We ran HSEsol on the (100) surface of Rb2SiH5F [I4mm] (5.7 Å film) and found that its conduction band minimum below the vacuum level is 1.31 eV. We ran r2SCAN+rVV10 on the neutral point defect Se$_{Pt}$ in a sheet of Mn1 Pt2 Se6 (27-atom host supercell) and found that its conduction band minimum below the vacuum level is 4.94 eV. We ran r2SCAN on As1 Cd1 Cs1 (1 0 0) [P4/nmm] (thickness t = 6.9 Å) and found that its conduction band minimum below the vacuum level is 2.46 eV. We ran HSE06 on the (0 1 0) face of zinc metastannate (ZnSnO$_{3}$) [Pnc2] (thickness t = 15.6 Å) and found that its conduction band minimum below the vacuum level is 4.31 eV. When Mo1 O6 Rh2 (0 0 1) [P4$_{2}$/mnm] (thickness t = 9.0 Å) is calculated with HSE06 (remark: doubtful), the conduction band minimum below the vacuum level is 3.72 eV. When At1 Ba2 N2 (0 1 0) [C2/c] (thickness t = 8.8 Å) is calculated with r2SCAN, the conduction band minimum below the vacuum level is 1.79 eV. When a two-dimensional (2D) nanosheet of H1 Se2 Y1 [P2$_{1}$/m] (2L) is calculated with r2SCAN+rVV10, the conduction band minimum below the vacuum level is 4.09 eV. We ran HSE06 on Ac1 K1 Se1 Te1 (11-20) [R3m] (thickness t = 9.3 Å) and found that its conduction band minimum below the vacuum level is 2.05 eV. When the (11-20) surface of Rb4KH5 [R-3m] (8.3 Å film) is calculated with SCAN, the conduction band minimum below the vacuum level is 0.52 eV. When Mg3 O6 W1 (0 0 1) [P2$_{1}$/c] (thickness t = 11.3 Å) is calculated with rev-vdW-DF2, the conduction band minimum below the vacuum level is 2.94 eV. We ran r2SCAN+D3(BJ) on a two-dimensional (2D) nanosheet of S4 Te1 Zr1 [C2/m] (3L) and found that its conduction band minimum below the vacuum level is 4.82 eV. When Au1 Rb1 S2 Se1 (1 0 0) [C2/c] (thickness t = 9.1 Å) is calculated with sX-LDA (remark: doubtful: the cells may differ in a second way, such as a distortion that only some of them made, so their differences needn't come from the stated change), the conduction band minimum below the vacuum level is 3.23 eV.